Calculated properties

Mg2Cd2Zn2SO5 [Cm] by PBE+D3(BJ) => MgCdZnO₃–MgCdZnS₃ mixing energy (Cmc21 endmembers as reference) 81.70 meV atom⁻¹
MgCdZnS2O [Cmc21] by r2SCAN (remark: doubtful: it includes the strain energy of another functional's geometry) => MgCdZnO₃–MgCdZnS₃ mixing energy (Cmc21 endmembers as reference) 8.096 meV atom⁻¹